Calculated properties

HISS run on Sn₂Ag₄Ba₃ (C2/m, No. 12), (010) slab, thickness t = 4.8 Å (remark: doubtful: it includes the strain energy of another functional's geometry) finished: γ_surf = 0.58 J/m²
HSE run on pyrochlore In₂Si₂O₇, gallium substitutional on silicon, 1 out of 8 finished: substitutional energy = 5.31 eV
r²SCAN+rVV10 run on Cr₆Ta₇ (R3̄m, No. 166) finished: V/N = 15.0 Å^3/atom
PBEsol+DMFT run on MoNb₅ (Cmmm, No. 65) finished: maximum PM-phase persistent d-shell moment = 0.109 Bohr magnetons, maximum instantaneous local moment of a d shell = 1.750 Bohr magnetons, mass enhancement m*/m = 1.111
r²SCAN+rVV10 run on WMoVSe6, neutral Se vacancy (next to 1 V and 2 W) in a sheet, 27-atom cell (remark: doubtful) finished: E_vac − E_VBM = 5.47 eV
HSE06+D3 run on 4H-AgI, two-dimensional (2D) nanosheet, 2L finished: E_vac − E_VBM = 6.37 eV
r²SCAN run on MgZr3Ir2NiAlGa (Pm) finished: N(E) within ~0.4 eV of EF = 0.557 states/eV per atom, mixing enthalpy with respect to Amm2 MgZr₃Ir₂NiAl₂ and Amm2 MgZr₃Ir₂NiGa₂ = -0.178 meV atom⁻¹
WC run on Heusler AlNi₂Hf, (110) slab, thickness t = 8.5 Å (remark: doubtful: it includes the strain energy of another functional's geometry) finished: γ_surf = 2.13 J/m²
GGA-PBEsol run on Mn₃N₂ (R3̄c, No. 167), (0001) slab, thickness t = 6.8 Å finished: γ_surf = 1.52 J/m²
HISS run on Al₃RhLa₃Ge₂ (P6̄2m, No. 189) finished: calculated electronic band gap = 0.00 eV
BLYP+D3 run on MgInSiN3 (Cc), Ge substituting for Si, 1 in 8 (remark: doubtful: it includes the strain energy of another functional's geometry) finished: substitutional energy = 2.77 eV
HSE run on W₃Ti₂N₅ (P6̄m2, No. 187), oxygen substitutional on nitrogen (site 2 of 3), 1 out of 20 finished: N(E) within ~0.4 eV of EF = 0.252 states/eV per atom
GGA-PBEsol run on In7N2P3As2 (Cm), Sn substituting for As (site 1 of 2), 16.7% Sn finished: calculated energy gap between occupied and unoccupied states = 0.000 eV
HSE run on Ti2Mo2C3 (P-1) finished: N(E) within ~0.4 eV of EF = 0.350 states/eV per atom
r²SCAN run on InCo (P6/mmm, No. 191), gallium substitutional on indium (site 2 of 2), 1 out of 18 finished: N(E) within ~0.4 eV of EF = 0.551 states/eV per atom, spin polarization near the Fermi level = -50.10 %, net spin magnetization integrated over the cell = 28.72 Bohr magnetons, maximum spin magnetic moment on a single atom = 1.715 Bohr magnetons
DFT-LDA run on Ti2MnTe6, neutral Te vacancy (next to 1 Mn and 2 Ti) in a sheet, 27-atom cell finished: workfunction = 4.88 eV